Task: estimate the r2SCAN on r2SCAN+rVV10 geometries result for a free-standing (100) film of 6 cation layers cut from polar orthorhombic (Pca21) ZrO2 (polar axis c, 1×2 cell, bare, doped with 1 Mg for Zr and 1 O vacancy per 51 Å² cell, dopants in the second cation layer) (remark: the same calculation in r2SCAN+rVV10 missed its lab check; the doped film is only metastable with the dopants in the middle; includes a rearrangement of a face with the dopants in the middle).
Answer: segregation energy from the film's middle (negative if favorable) -0.624 eV per Mg